DFT results

* tetragonal ZnGa2SnN4 (No. 121): PBEsol (remark: doubtful) mean electronic relative permittivity 7.376, mean lattice thermal conductivity at 300 K 71.82 W/(m K), lattice thermal conductivity across the c axis at 300 K 73.50 W/(m K), lattice thermal conductivity along the c axis at 300 K 68.46 W/(m K), mean lattice thermal conductivity at 300 K with a single isotope of each element 84.48 W/(m K), long-wavelength refractive index (mean over directions) 2.716
* orthorhombic Rb2AuAs (No. 63), same cell size and shape as Cs2AuAs: r2SCAN (remark: doubtful) mean electronic relative permittivity 5.945, long-wavelength refractive index (mean over directions) 2.438